Calculated properties

CaInSbSe (space group R3m)
functional: rMS-RPBEl
harmonic mean of the directional hole effective masses: 0.160 m0

NaLiMgZrSe4 (space group P2/m), -1.5% axial strain in the [100] direction
functional: r²SCAN
harmonic mean of the directional hole effective masses: 0.471 m0
E_strained − E_unstrained: 1.324 meV atom⁻¹
applied uniaxial stress (σ > 0 for tension): -1.314 GPa

chalcopyrite AgGaS2 (space group I-42d), +3.6% biaxial strain in the (100) plane, other dimensions held
functional: r²SCAN
harmonic mean of the directional hole effective masses: 0.522 m0
median energy of optical transitions: 5.756 eV
E_strained − E_unstrained: 22.63 meV atom⁻¹
avg. in-plane stress (+ = tension): 4.454 GPa

H2CdF4 (space group C2/m), P = 2.5 GPa
functional: r²SCAN
harmonic mean of the directional hole effective masses: 3.266 m0

Al7P6Sb (space group Cm), -0.75% axial strain in the [010] direction
functional: BEEF-vdW
harmonic mean of the directional hole effective masses: 0.361 m0

mercury(II) cyanamide (space group R-3m)
functional: r²SCAN
remark: doubtful
harmonic mean of the directional hole effective masses: 0.693 m0

AgNCO (space group R3m), fixed NaNCO cell
functional: mBJ
remark: doubtful
harmonic mean of the directional hole effective masses: 1.587 m0

SnI3F (space group Pnma), P = 4.5 GPa
functional: r²SCAN+SOC
harmonic mean of the directional hole effective masses: 0.469 m0

ordered GeSe0.75Te0.25 (space group Pm)
functional: LDA
harmonic mean of the directional hole effective masses: 0.369 m0

CaMn2O8 (space group P-3m1)
functional: r²SCAN+D3(BJ)
remark: doubtful
harmonic mean of the directional hole effective masses: 2.862 m0

C6H6S6 (space group P21/c), +2.4% uniaxial strain along [010]
functional: LDA
harmonic mean of the directional hole effective masses: 3.913 m0

TiRuAl2 (space group F-43m), under biaxial strain of +2.25% in the (111) plane, other dimensions fixed
functional: GGA-PBEsol
remark: doubtful: the gap is so narrow that the bands may be inverted
harmonic mean of the directional hole effective masses: 0.636 m0

Al3Ga3S6TeSe2 (space group Cm), (001) plane strained biaxially by +2%
functional: BLYP+D3(BJ)
harmonic mean of the directional hole effective masses: 0.866 m0

silicon tetrafluoride (space group C2/c)
functional: r²SCAN+D3(BJ)
remark: doubtful
harmonic mean of the directional hole effective masses: 6.818 m0

BaSnZrTiO6 (space group P4mm), under biaxial strain of -2.25% in the (001) plane, other dimensions fixed
functional: GGA-PBEsol
harmonic mean of the directional hole effective masses: 0.639 m0
E_strained − E_unstrained: 16.04 meV atom⁻¹
avg. in-plane stress (+ = tension): -8.357 GPa

silver hexafluoroantimonate (space group Fm-3m)
functional: SCAN+rVV10
remark: doubtful
harmonic mean of the directional hole effective masses: 2.575 m0